Ga$_{4}$CaO$_{7}$ in C2/c, Ge substitutional on O (Ge$_{\mathrm{O}}$) (site 1 of 4), 1 in 14 / DFT-LDA (remark: doubtful: it includes the strain energy of another functional's geometry) / energy of substitution: 7.20 eV
GaZr$_{4}$PN$_{2}$ in P$\bar{6}$m2, neutral Ga on the N site (Ga$_{\mathrm{N}}$), 32-atom cell / DFT-LDA / electronic density of states near the Fermi level (within about 0.4 eV): 0.301 states/eV per atom
Ag2CdSiSSe3 in Cm, (010) surface, 12.2 Å film / HSE06 hybrid DFT / calculated smallest direct gap: 1.958 eV
NiI$_{3}$ in R$\bar{3}$, nanosheet, 2 layers / DFT-LDA / work function: 5.61 eV
GaPdMg(100) surface in Pnma, 11.6 Å film / DFT (PBEsol) / electronic density of states near the Fermi level (within about 0.2 eV): 0.414 states/eV per atom
Sc$_{2}$SbSe(001) surface in Pmmn, 13.8 Å film / v2-sregTM / work function: 4.53 eV
LaCu4AsP2 in P4/nmm, neutral La vacancy, 32-atom cell / r2SCAN meta-GGA / average outward breathing displacement of the defect's nearest neighbours: -0.062 Å / greatest distance moved by any host atom: 0.216 Å
CsBeBr3 in Cmc21 / TM (remark: doubtful: it includes the strain energy of another functional's geometry) / E$_{form}$: -1.56 eV/atom
AlMoTiN in P$\bar{3}$m1, neutral Ti on the Mo site (Ti$_{\mathrm{Mo}}$), 32-atom cell / r2SCAN meta-GGA / average outward breathing displacement of the defect's nearest neighbours: 0.000 Å / greatest distance moved by any host atom: 0.044 Å
Ni$_{5}$Co(010) surface in Cmmm, 10.4 Å film / r2SCAN meta-GGA / surface energy: 2.50 J m⁻²
AlAgS$_{2}$ in P3m1, C substitutional on S (C$_{\mathrm{S}}$) (4-fold site), 1 in 18 / optPBE-vdW / energy of substitution: 5.62 eV
ordered TiIn$_{0.5}$Ga$_{0.5}$ in P4/mmm / r²SCAN+SOC / electronic density of states near the Fermi level (within about 0.4 eV): 0.675 states/eV per atom
Pd4Cu in I4/mmm, (110) surface, 3.9 Å film / DFT (PBEsol) (remark: doubtful) / electronic density of states near the Fermi level (within about 0.2 eV): 1.868 states/eV per atom
PdRuZr$_{4}$ in P4/mmm, neutral Pd on the Ru site (Pd$_{\mathrm{Ru}}$), 24-atom cell / MVS / electronic density of states near the Fermi level (within about 0.4 eV): 0.717 states/eV per atom
Co$_{3}$MnHf$_{2}$ in P6$_{3}$/mmc, Ti substitutional on Hf (Ti$_{\mathrm{Hf}}$), 1 in 12 / DFT (PBEsol) (remark: not the ground state) / electronic density of states near the Fermi level (within about 0.4 eV): 1.196 states/eV per atom / spin polarization around the Fermi energy: 1.03 % / net spin magnetic moment per cell: 2.094 μB / largest on-site spin moment: 0.545 μB
InSb, (110) surface slab, about 8 Å thick, with As for the outermost Sb / DFT (PBEsol) / electronic density of states near the Fermi level (within about 0.2 eV): 1.021 states/eV per atom
ZnAuHf$_{4}$C$_{2}$ in P$\bar{6}$m2 / r²SCAN+SOC (remark: doubtful: it includes the strain energy of another functional's geometry) / E$_{form}$: -0.73 eV/atom
MgSrSi in Pnma / TASK / calculated smallest direct gap: 0.669 eV
Al$_{2}$BP$_{2}$As(11$\bar{2}$0) surface in P3m1, 7.4 Å film / DFT (PBEsol) / electron affinity (EA): 4.54 eV
Sn$_{2}$HfS$_{6}$ in P$\bar{3}$1m / rVV10 / V/N: 23.7 A^3/atom
ordered Ge$_{0.25}$Si$_{0.75}$ in P3m1, neutral Ge vacancy defect (Vac$_{\mathrm{Ge}}$) (site 2 of 2), 32-atom cell / HSE06 hybrid DFT / calculated E$_{LUMO}$ − E$_{HOMO}$: 0.000 eV
Sc2PdAg in P4/mmm / r2SCAN meta-GGA / V/N: 18.9 A^3/atom
InSc$_{2}$Y$_{3}$N$_{6}$(100) surface in C2/m, 10.0 Å film / r²SCAN+D3(BJ) / VBM depth below vacuum: 3.22 eV
orthorhombic BaSi$_{2}$, Cs substitutional on Ba (Cs$_{\mathrm{Ba}}$) (11-fold site), 12.5% Cs / HSE06 hybrid DFT / calculated largest spacing between adjacent energy levels near the Fermi level: 1.245 eV / calculated E$_{LUMO}$ − E$_{HOMO}$: 0.000 eV; vs lab value: undoped BaSi2 (orthorhombic BaSi2 type, Pnma): band gap = 1.3 eV (300 K, indirect)